{"compound": "beta-Si3N4", "space_group": "P6_3/m", "system": "O atom occupying a N lattice site (ON), N 2c site on the threefold axis, +1 charge state, free-carrier scattering neglected, defect concentration 1 × 10²⁰ cm⁻³", "method": "PBEsol (partly with r2SCAN force constants) + T-matrix and Boltzmann transport", "remark": "the same calculation in r2SCAN missed its lab check on dopants that give free carriers; this method makes the pure crystal's conductivity far too high", "avg. phonon-defect scattering rate (ΔM only, f = 2 THz) [ns⁻¹]": 0.00078, "avg. phonon-defect scattering rate (ΔM only, f = 3 THz) [ns⁻¹]": 0.0048, "avg. phonon-defect scattering rate (ΔM only, f = 4 THz) [ns⁻¹]": 0.010, "avg. phonon-defect scattering rate (ΔM only, f = 6 THz) [ns⁻¹]": 0.081, "avg. phonon-defect scattering rate (ΔM only, f = 8 THz) [ns⁻¹]": 0.46, "avg. phonon-defect scattering rate (ΔM only, f = 12 THz) [ns⁻¹]": 3.9}
{"compound": "the gas-phase dissociation WCp(CO)⁺ → WCp + CO⁺", "method": "ωB97M-V//ωB97X-D3(BJ)", "remark": "not checked against measurements; a ground state's spin is unsure; a structure keeps a stray imaginary mode", "dissociation energy D_0 [eV]": 10.04}
{"compound": "H_i in a-In-Ga-Zn-O (In:Ga:Zn = 2:1:2)", "system": "S1 (161-atom structural model)", "method": "HSE06 + transition-state theory with r2SCAN prefactors", "remark": "a learned potential made the glass; the activation energy is too high, to judge by measurements", "log10 of the defect diffusion coefficient in cm²/s for charge state +1 at 100 °C": -16.1, "log10 of the defect diffusion coefficient in cm²/s for charge state +1 at 200 °C": -12.9, "log10 of the defect diffusion coefficient in cm²/s for charge state +1 at 300 °C": -10.8, "log10 of the defect diffusion coefficient in cm²/s for charge state +1 at 400 °C": -9.3}
{"compound": "reaction Ru(CH2CHCHCH2)(PhEt)* → Ru(CH2CHCHCH)(PhEt)* + H* on Ru(0001) precovered with 7.5 H per nm²", "system": "1.59 nm² cell, PhEt: ethylbenzene", "method": "harmonic transition-state theory on RPBE//rev-vdW-DF2", "remark": "the barrier may be far too high, as the path may not begin at the reactant's lowest pose; may be too fast, as any rise to the separated fragments isn't counted", "log10 k_fwd (s⁻¹) at 200 °C": 3.1, "log10 k_fwd (s⁻¹) at 300 °C": 4.7, "log10 k_fwd (s⁻¹) at 400 °C": 5.9, "log10(sr) at 300 °C, with sr the reactive sticking coefficient without blocking by the layer": -11.2}